Computed values

ZnS (zinc monosulfide) in #186 ((0001) biaxial strain, ε = +3%) was studied in HSE06@PBE, where its calculated band gap equals 2.92 eV. In the lab, unstrained ZnS (phase not stated) shows a band gap of 3.6 eV (bulk).
Within HSE06+D3, Hf3PtSe8 in #1 ((001) biaxial strain, ε = -1%) is found to have a longest distance from Se to its first shell of neighbours of 2.720 Å and a strain normal to the (001) plane of 0.538 %.
Within SevenNet-l3i5 (machine-learned potential), HfSi3Se8 in C2/m is found to have a shear modulus (Hill average) of 25.18 GPa, a Young's modulus (Hill average) of 63.96 GPa, a Poisson's ratio (Hill average) of 0.270, a longitudinal speed of sound in a polycrystal of 3.830 km/s, a transverse speed of sound in a polycrystal of 2.149 km/s and an elastic Debye temperature of 251.4 K.
Within SevenNet-l3i5 (machine-learned potential), CdNRhSr2 in #123 (under uniaxial strain of +2% in the [001] direction) is found to have an energy relative to the unstrained cell of 2.752 meV/atom and a uniaxial stress, positive in tension of 1.859 GPa.
Within AM05, AsHSrZn in #166 (remark: doubtful: it includes the strain energy of another functional's geometry) is found to have an energy of formation of -0.70 eV per atom.
Hf2S4Se2Sn in #156 ((0001) biaxial strain, ε = +0.75%) was studied in r²SCAN+D3(BJ), where its median energy of the optical transitions equals 5.090 eV, its energy relative to the unstrained cell equals 1.257 meV/atom and its mean in-plane stress, positive in tension equals 1.209 GPa.
Within HSE06+D3, SiI4 in I-43m is found to have a calculated smallest direct gap of 3.380 eV and a median energy of the optical transitions of 8.263 eV.
Within MACE-MPA-0 (machine-learned potential), CoIrMgZr in #131 is found to have an energy relative to the F-43m order of 34.76 meV/atom.
Within SevenNet-l3i5 (machine-learned potential), GaN2Sb in #164 is found to have a volume of 13.2 Å³ per atom.
Within PET-OMat-S (machine-learned potential), Co2Nb in #194 ((0001) biaxial strain, ε = +1.6%) is found to have an energy relative to the unstrained cell of 7.676 meV/atom and a mean in-plane stress, positive in tension of 5.810 GPa.
SrMgPd2Zn in I-4m2 was studied in DFT-HSE06 (remark: without LO-TO splitting), where its top optical phonon equals 249 cm⁻¹.
Within DFT-r2SCAN, YNi4Cd in F-43m is found to have an energy of formation of -0.33 eV per atom.